Computed values

| crystal | symmetry | case | functional | density of states within about 0.4 eV of the Fermi level [states/eV per atom] |
|---|---|---|---|---|
| Zr5Te4 | I4/m | point defect B_Te, on 1 of 12 sublattice sites | DFT-r2SCAN | 0.679 |